r²SCAN+rVV10 gives the etch step (*Ge)2(*GeF)GeF + F2(g) → (*Ge)2GeF2 + *GeF2 (F2 breaking the Ge-Ge dimer bond) on F/Ge(100)-(2×1) with F-Ge-Ge-F dimers (A_cell = 1.28 nm²) a length of the new Ge-F bond in the product (shorter of two) of 1.72 Å and a length of the new Ge-F bond in the product (longer of two) of 1.78 Å.
transition-state theory on rev-vdW-DF2//r²SCAN+rVV10 predicts that the reaction HfCp(NMe2)3 → C11H22HfN3* + H* (by C-H scission; HfCp(NMe2)3 = (cyclopentadienyl)tris(dimethylamido)hafnium) at a full inhibitor layer of 1-octanethiol (bound by OctSH → C8H17S* + ½ H2; 6.1 per nm²), less one molecule per cell, on bare Cu(111) (1.48 nm² cell, gas at 10 Pa) (remark: not checked against measurements; a lower path may exist; a surface atom is drawn up, over an unknown barrier; from a constrained structure, not a true saddle; with estimated vibrations) has an Ea(from adsorbed state, 250 °C) in the Arrhenius rate law of 5.78 eV, a log10 of the first-order rate constant for reaction of the adsorbed species, in s⁻¹, at 250 °C of -42.9 and a decadic logarithm of the reaction probability per incident molecule at 250 °C of -58.2.
HSE06 ΔSCF on r²SCAN+rVV10 geometries gives a surface Zn atom (bonded to 3 O, and to N of the adsorbate; 1.6 Å below the adsorbate-free surface's top heavy atom) beside intact adsorbed Sn(NMe2)4 on bare amorphous InGaZnO4 (coverage 0.86 per nm²) (remark: its lab check passed, but had no case like this; one small patch, and a learned potential made the glass; its calibration, in a metal, may not carry over) a Zn 2p3/2 BE (vs. E_vac of the adsorbate-free surface, one-point calibration to experiment) of 1027.63 eV.
HSE06 ΔSCF on r²SCAN+rVV10 geometries gives an N atom (in C6H16HfN2; bonded to 2 C and Hf; accepting an H bond from O; one of 2 alike) of the adsorbed product of the step O-H* + O-Hf(NEtMe)3* → (O)2Hf(NEtMe)2* + HNEtMe (earlier: Hf(NEtMe)4 binds at O-H and loses NEtMe as HNEtMe) on hydroxylated alpha-phase Al2O3 (0001) with 15.3 × 10¹⁴ bridging OH groups per cm² (coverage 0.73 × 10¹⁴ cm⁻²) (remark: not checked against measurements; the product may have lower forms) a binding-energy offset of the N 1s photoemission line from that of N bonded to one Hf and 2 C in Hf(NMeEt)4 gas of -1.27 eV.
transition-state theory on r²SCAN-D4//PBE0-D3(BJ) gives the gas-phase reaction InMe2(OiPr) → InHMe2 + Me2CO (remark: not checked against measurements; the saddle lies below the separated products) a log10[k∞(200 °C)/s⁻¹] of 3.2, a log10[k∞(300 °C)/s⁻¹] of 4.9 and a log10[k∞(400 °C)/s⁻¹] of 6.2.
rev-vdW-DF2 gives SiH3OC(CH3)(CHC(CH3)(O))_ad → acac_ad + SiH3_ad on NiSi2(111) (Si termination) (acac: acetylacetonate) (remark: this method missed its lab check) a transition-state level on the energy profile, with the gas-phase reactant as zero of -0.86 eV.
HSE06 predicts that a Ga vacancy near the interface of Al2O3 on GaN(0001) (depth 0.8 Å in GaN, interface 1 = Ga-polar (0001) GaN meeting Al2O3, 3 N + 1 O nearest neighbours) (remark: one site in one model; a metastable level; the defect moves or rebonds away from this site; includes a wider rearrangement of the stack; not converged with the cell's size; a broken-symmetry spin state; this method missed its lab check) has an Et − Ev (+1/0), GaN of 1.92 eV, an Ec − E(+1/0), GaN of 1.29 eV, a trap energy ET − EV for the +1/0 transition, with respect to the a-Al2O3 valence band of 2.34 eV and a thermodynamic transition level (+1/0), energy below the conduction band minimum of amorphous Al2O3 of 3.10 eV.
DD-RSH-CAM gives a rhodium-on-aluminum substitution (Rh_Al) in zincblende aluminum arsenide [F-43m] (remark: less sure for a partly filled d or f shell; a charge may not be stable) a transition level ε(2−/1−) measured from the VBM of 2.15 eV and a transition level ε(2−/1−) measured down from the CBM of 0.09 eV.